Simulation summary

gaseous SnCl3(OSiH3), name: trichloro(siloxo)tin / G0W0@ωB97X-D3(BJ)//ωB97X-D3(BJ) (remark: not checked against measurements) / ionization energy of occupied level 2, counted from the highest, degenerate levels grouped 12.1 eV / ionization energy of occupied level 3, counted from the highest, degenerate levels grouped 12.4 eV / ionization energy of occupied level 4, counted from the highest, degenerate levels grouped 12.8 eV / ionization energy of occupied level 5, counted from the highest, degenerate levels grouped 13.7 eV / ionization energy of occupied level 6, counted from the highest, degenerate levels grouped 14.7 eV / ionization energy of occupied level 7, counted from the highest, degenerate levels grouped 15.0 eV
La2Si2O7 with an amorphous structure, reaction La-O + NH3 → La-NH2 + H-O of one molecule with one La-O bond, one scissile bond of 2.36 Å selected for a low-lying transition state, with 7 O around the target La and 3 La around the leaving O, whose other bonds are at 109° and 110° to it / r²SCAN on r²SCAN+rVV10 geometries (remark: the same calculation in r2SCAN+rVV10 missed its lab check on reaction energies; a learned potential made the glass; other bonds change too; the search is unsure in glasses with a metal; the attacked bond doesn't fully break) / net reaction energy E_rxn (reference: molecule in vacuum and empty glass matrix, negative values favorable) -0.15 eV